We ran rSCAN on PbFeNbLi (#216) (remark: doubtful: it includes the strain energy of another functional's geometry) and found that its formation enthalpy is 0.15 eV/atom.